First-principles data

crystal & space group & theory & remark & heat of formation [eV/atom] \\
\hline
TlAgCdS2 & P2/c & PET-MAD-S 1.6 (machine-learned potential) & - & -0.47 \\
Ba₂SrMgS₄ & P2/m & LDA & - & -2.13 \\
MgAgCl₃ & R3̄ & HSE06 & - & -1.42 \\
Zn₄SbP₃Br₄ & Cm & r2SCAN+D3(BJ) & - & -0.68 \\
Na₂AlFeO₄ & P2/m & r²SCAN & - & -2.29 \\
Mn2Co3Ge & P-3m1 & WC & doubtful: it includes the strain energy of another functional's geometry & -0.17 \\
NbZn2Al & P4/mmm & HSE06 & - & -0.33 \\
ordered Zr₃Al₀.₅Ga₀.₅N & Amm2 & PBEsol & - & -1.14 \\
ordered Mg₀.₄Cd₀.₆S₀.₄Te₀.₆ & R3m & PBEsol & - & -0.65 \\
Fe2PtAl3 & P4/mmm & PET-OMat-S (machine-learned potential) & - & -0.57 \\
TaCo₄Si₅ & P4/mmm & optB86b-vdW & doubtful: it includes the strain energy of another functional's geometry & -0.35 \\
Cu₄Fe₃Ni & P4̄m2 & r²SCAN & doubtful: it includes the strain energy of another functional's geometry & 0.11 \\